Computed values

CdHgSeTe [Pmm2] was studied in DFT-PBEsol, where its ρ equals 6.856 g cm⁻³, its average nearest-neighbor distance equals 2.702 Å, its lattice constant a equals 4.473 Å, its cell parameter along the b axis equals 4.475 Å, its unit-cell edge length c equals 6.287 Å and its average distance from Se to its 4 nearest neighbors equals 2.676 Å.

Within DFT-PBEsol, Sn3Si [P-4m2] is found to have a formation energy per atom of 0.10 eV per atom.

Within DFT-r2SCAN, Al2AsP [P3m1] (m/n superlattice, m = 4, n = 4) is found to have a mean atomic volume of 21.7 Å3/atom.

Sc2In2AlGaN6 [Cm] (m/n superlattice, m = 1, n = 1) was studied in PBEsol0, where its computed bandgap equals 3.50 eV.

Within DFT-PBE, HfZrCoP [Pm] (m/n superlattice, m = 1, n = 1) is found to have a mean atomic volume of 16.4 Å3/atom.

Ta4MoWCo2 [P4/nmm] (m/n superlattice, m = 2, n = 2) was studied in DFT-PBE, where its computed bandgap equals 0.00 eV.

Zn2SeS [P3m1] (2 + 2 superlattice) was studied in DFT-PBEsol, where its mean atomic volume equals 20.8 Å3/atom.

Within DFT-PBEsol, BaSrZrSnO6 [P4mm] (m/n superlattice, m = 1, n = 1) is found to have a computed bandgap of 2.50 eV.

Cu2ScGaO4 [P-6m2] (m/n superlattice, m = 2, n = 2) was studied in DFT-PBEsol, where its ρ equals 5.382 g cm⁻³, its average nearest-neighbor distance equals 1.885 Å, its lattice constant a equals 3.092 Å, its unit-cell edge length c equals 22.78 Å, its average distance from Sc to its 6 nearest neighbors equals 2.079 Å and its average distance from Ga to its 6 nearest neighbors equals 2.032 Å.

fct PtFe was studied in LDA (VWN), where its computed bandgap equals 0.00 eV.

Within PET-MAD-S 1.6 (machine-learned potential), GaAlSb2 [Cm] is found to have a formation energy per atom of -0.25 eV per atom.

ZnCdTi2C2Se2 [Pmm2] (m/n superlattice, m = 1, n = 1) was studied in PBE+SOC, where its DOS within ~0.4 eV of EF equals 0.163 states/eV per atom.

Within GLLB-SC, MgGeAsP [I212121] (m/n superlattice, m = 1, n = 1) is found to have a CBM effective mass of 0.43 m₀.

A nanosheet of InGaTe2 (bilayer, 0° twist, Te at the hollow site) was studied in PBE+D3(BJ), where its lattice constant a equals 4.185 Å, its average nearest-neighbor distance equals 2.691 Å, its vertical distance between the top and bottom atoms equals 13.79 Å and its centre-to-centre interlayer spacing equals 8.479 Å.

Within DFT (LDA), Ta2Nb2Si3Ge [Pm] is found to have a DOS within ~0.4 eV of EF of 0.435 states/eV per atom.

HfZrCl8 [P-1] (m/n superlattice, m = 2, n = 2) was studied in vdW-DF-cx (remark: doubtful), where its CBM effective mass equals 4.16 m₀.

A nanosheet of Si3H (two monolayers in the same orientation, hydrogen above silicon) was studied in DFT (LDA), where its computed minimum direct energy gap equals 1.264 eV.

Within DFT-r2SCAN, Pb2CSi [P-4m2] is found to have a ρ of 7.804 g cm⁻³, an average nearest-neighbor distance of 2.451 Å, a lattice constant a of 4.067 Å, a unit-cell edge length c of 5.847 Å and an average distance from Pb to its 4 nearest neighbors of 2.510 Å.

BaSrHfZrO6 [R-3m] (m/n superlattice, m = 2, n = 2) was studied in DFT-PBEsol (remark: doubtful), where its directional harmonic mean hole mass ⟨1/mh*⟩⁻¹ equals 1.192 m₀.

Within DFT-r2SCAN, BaSrPt2Al2 [Pmm2] (m/n superlattice, m = 1, n = 1) (remark: doubtful: it includes the strain energy of another functional's geometry) is found to have a formation energy per atom of -0.82 eV per atom.

Within PET-MAD-S 1.6+D3(BJ) (machine-learned potential), a nanosheet of CdF2 (2L, θ = 0°, F aligned over a deeper F atom) is found to have an interlayer binding energy of the bilayer of 0.282 J/m^2.

A nanosheet of LuTlPI (2L, θ = 180°, Tl atop Lu) was studied in rVV10 (remark: doubtful), where its electron affinity (EA) equals 4.06 eV.

Within PET-MAD-S 1.6 (machine-learned potential), V2GaP [P63/mmc] is found to have a mean atomic volume of 14.6 Å3/atom.

Ti2SiGe [Pmmm] was studied in PET-MAD-S 1.6 (machine-learned potential), where its G_Hill equals 32.94 GPa and its E_Hill equals 90.83 GPa.